| formula | case | theory | remark | result |
|---|---|---|---|---|
| monoclinic (P21/c) ZrO2 where Y occupies 3.12% of the cation sites and F occupies 1.56% of the anion sites | σ = 0, single SQS configuration, Zr31YO63F | r2SCAN | not checked against measurements | computed band gap (counting any defect levels) 4.19 eV |
| perovskite CaTiO3 with 1 La for Ca and 1 Ga for Ti in 8 formula units | one quasi-random cell, stress-free, space group P1 | DD-PBE0 on r2SCAN+rVV10 geometries | not checked against measurements | computed band gap 3.93 eV |
| rutile TiO2 with 2 Al_Ti and 1 V_O per 16-f.u. cell | lowest arrangement found, (001) film clamped to the lattice of RuO2, space group Fmm2 | DD-PBE0 on r2SCAN+rVV10 geometries | not checked against measurements; the rutile cell can't hold a distortion that may lower it | computed band gap 3.33 eV |
| wurtzite GaN with Sc on 50% of the cation sites, with the dopants filling whole columns along c | stress-free, Ga24Sc24N48 cell | r2SCAN+rVV10 | the same calculation in HSE06 missed its lab check | computed band gap (counting any defect levels) 3.18 eV |
| tetragonal (P42/nmc) Hf0.5Zr0.5O2 doped with 6.25 at.% Ti (cation basis) | coherent with the (111) plane of the polar phase at +1% biaxial strain, in its own most stable orientation, one SQS supercell (Hf15Zr15Ti2O64) | HSE06 on r2SCAN+rVV10 geometries | not checked against measurements | computed band gap (counting any defect levels) 5.10 eV |
| monoclinic ZrO2, space group P21/c, doped with magnesium (6.25% of cation sites) and containing 3.12% compensating oxygen vacancies | σ = 0, single SQS configuration, Zr30Mg2O62 | r2SCAN | not checked against measurements | computed band gap (counting any defect levels) 4.09 eV |
| polar Pca2₁ ZrO2 containing Be on 3.12% of cation sites together with compensating O-site vacancies on 1.56% of O sites | σ = 0, single SQS configuration, Zr31BeO63 | r2SCAN+rVV10 | not checked against measurements | computed band gap (counting any defect levels) 4.00 eV |
| BaCeO3 in its ilmenite form | R-3, cell relaxed at zero pressure | HSE06 on r2SCAN+rVV10 geometries | not checked against measurements; the ilmenite-type cell's phonons weren't tested | computed band gap 4.19 eV |
| MoSe2/WSe2/MoSe2 trilayer with a 3R-type lower interface and a 2H-type upper interface (AbA BcB CbC) | site order bottom to top, uppercase = anion, coherently strained layers | optB86b-vdW | not checked against measurements | computed band gap 1.05 eV |
| rs-AlN with 50 cation% Lu | σ = 0, single SQS configuration, Al24Lu24N48 | HSE06 on r2SCAN+rVV10 geometries | this method missed its lab check | computed band gap (counting any defect levels) 2.18 eV |
| polar orthorhombic (Pca21) HfO2 with Ce on 6.25% of the cation sites | coherent with the (111) plane of the polar phase at -2% biaxial strain, in its own most stable orientation, one SQS supercell (Hf30Ce2O64) | HSE06 on r2SCAN+rVV10 geometries | not checked against measurements | computed band gap (counting any defect levels) 4.11 eV |
| a parallel bilayer of SnS2 on H-MoTe2 in AbA CaB stacking | sites lettered from the bottom, anions in capitals, strained to a common lattice | HSE06 on r2SCAN+rVV10 geometries | not checked against measurements | computed band gap 0.36 eV |
| layered hexagonal phase of Al0.75Sc0.25N with an yttrium cation fraction of 8.33%, constrained to stay flat | lattice-matched in plane to wurtzite (0001), biaxially strained by -1%, one SQS supercell (Al32Sc12Y4N48) | HSE06 on r2SCAN+rVV10 geometries | this method missed its lab check | computed band gap (counting any defect levels) 2.59 eV |
| Mg-doped antipolar orthorhombic Pbca HfO2 with 3.12% Mg on the cation sites and 1.56% charge-compensating O vacancies on the O sites | coherent with the (001) plane of the polar phase at +3% biaxial strain, in its own most stable orientation, one SQS supercell (Hf31MgO63) | HSE06 on r2SCAN+rVV10 geometries | not checked against measurements | computed band gap (counting any defect levels) 5.62 eV |
| layered hexagonal (held flat) Al0.83Sc0.17N with Gd on 16.7% of the cation sites | stress-free, one quasi-random Al32Sc8Gd8N48 cell | r2SCAN+rVV10 | the same calculation in HSE06 missed its lab check; 4f levels left out | computed band gap (counting any defect levels) 1.67 eV |
| Zn-Mo co-doped wurtzite GaN with 12.5% Zn and 4.17% Mo on the cation sites | σ = 0, single SQS configuration, Ga40Zn6Mo2N48 | r2SCAN+rVV10 | the same calculation in HSE06 missed its lab check | computed band gap (counting any defect levels) 0.71 eV |
| Sc-doped antipolar orthorhombic Pbca HfO2 with 6.25% Sc on the cation sites and 1.56% charge-compensating O vacancies on the O sites | σ = 0, single SQS configuration, Hf30Sc2O63 | HSE06 on r2SCAN+rVV10 geometries | not checked against measurements | computed band gap (counting any defect levels) 5.13 eV |
| a (110) superlattice of rock-salt SrO and BaO | 3 and 1 cation planes in turn, stress-free, space group Pmmm | DD-PBE0 on r2SCAN+rVV10 geometries | not checked against measurements | computed band gap 4.74 eV |
| wurtzite AlN with Sc on 41.7% of the cation sites | (0001) film at -3% biaxial strain, one quasi-random Al28Sc20N48 cell | r2SCAN | the same calculation in HSE06 missed its lab check | computed band gap (counting any defect levels) 3.82 eV |
| polar orthorhombic (Pca21) HfO2 with Ti on 9.38% of the cation sites | stress-free, single Hf29Ti3O64 special quasirandom structure, lowest-barrier path found without constraints for polarization reversal in 32 formula units | HSE06 on r2SCAN+rVV10 geometries | the saddle is unconfirmed | computed band gap (at the transition state) 5.15 eV |
| Y-doped tetragonal ZrO2 (P42/nmc, 6.25% cation substitution, 1.56% of O sites vacant for charge compensation) with dopants sequentially filling adjacent cation planes perpendicular to the b axis of the polar phase | variable-cell relaxation to zero stress, Zr30Y2O63 supercell | PBEsol | not checked against measurements | computed band gap (counting any defect levels) 3.88 eV |
| antipolar Pbca phase of Hf0.5Zr0.5O2 with 6.25% Si substitution on the cation sublattice | coherent with the (111) plane of the polar phase at -2% biaxial strain, in its own most stable orientation, one SQS supercell (Hf15Zr15Si2O64) | HSE06 on r2SCAN+rVV10 geometries | not checked against measurements | computed band gap (counting any defect levels) 5.30 eV |
| tetragonal P42/nmc ZrO2 with Ba substituting 3.12% of the cation sites and charge-compensating vacancies on 1.56% of the O sites | coherent with the (111) plane of the polar phase at -1% biaxial strain, in its own most stable orientation, one SQS supercell (Zr31BaO63) | HSE06 on r2SCAN+rVV10 geometries | not checked against measurements | computed band gap (counting any defect levels) 5.54 eV |
| perovskite SrTiO3/SrZrO3 (001) superlattice | 1 cation layers alternating with 1, unstressed Pc phase | DD-PBE0 on r2SCAN+rVV10 geometries | not checked against measurements | computed band gap 4.34 eV |
| tetragonal (P42/nmc) Hf0.5Zr0.5O2 with Y on 6.25% of the cation sites and compensating vacancies on 1.56% of the O sites | clamped to the polar phase's (001) plane at -3% biaxial strain, in its own lowest orientation, one quasi-random Hf15Zr15Y2O63 cell | HSE06 on r2SCAN+rVV10 geometries | not checked against measurements | computed band gap (counting any defect levels) 5.67 eV |
| w-AlN:Sc with Sc at 33.3% of cation sites | (0001)-oriented film at -1% epitaxial strain, biaxial, one Al32Sc16N48 special quasirandom structure, uniform switching through the hexagonal layered (h-BN-type) phase | HSE06 on r2SCAN+rVV10 geometries | - | computed band gap (at the transition state) 2.49 eV |
| Ca-Si co-doped wurtzite AlN with 8.33% Ca and 8.33% Si on the cation sites | (0001) film, -1% biaxial strain, one Al40Ca4Si4N48 SQS, lowest-barrier unconstrained switching path found, 48 f.u. | HSE06 on r2SCAN+rVV10 geometries | - | computed band gap (at the transition state) 4.24 eV |
| w-ZnO:Be with Be at 8.33% of cation sites | (0001) film, biaxial strain ε = +2%, one quasi-random cation arrangement in a Zn44Be4O48 cell | HSE06 on r2SCAN+rVV10 geometries | this method missed its lab check | computed band gap (counting any defect levels) 2.81 eV |
| the 180° domain wall on (010) in polar orthorhombic (Pca21) HfO2 | with the tetragonal pattern reversed and the polar layers shifted by half a cell, at +1% biaxial strain across the polar axis | HSE06 on r2SCAN+rVV10 geometries | not checked against measurements | computed band gap (of a single domain, on the supercell's k-mesh) 6.10 eV; computed band gap (with the walls, on the supercell's k-mesh) 5.39 eV; valence band edge relative to a single domain's 0.47 eV; conduction band edge relative to a single domain's -0.25 eV |
| TiO2:Ge (rutile, 1 Ge_Ti in 8 f.u.) | C2/m, cell relaxed at zero pressure | r2SCAN+rVV10 | not checked against measurements | computed band gap 2.23 eV |
| tetragonal (P42/nmc) ZrO2 doped with Sc on 6.25% of the cation sites, with compensating vacancies on 1.56% and uncompensated vacancies on 3.12% of the O sites | σ = 0, single SQS configuration, Zr30Sc2O61 | LDA | not checked against measurements | computed band gap (counting any defect levels) 0.92 eV |
| wurtzite Al0.83Sc0.17N with Lu on 2.08% of the cation sites | stress-free, one quasi-random Al39Sc8LuN48 cell | r2SCAN | the same calculation in HSE06 missed its lab check | computed band gap (counting any defect levels) 4.26 eV |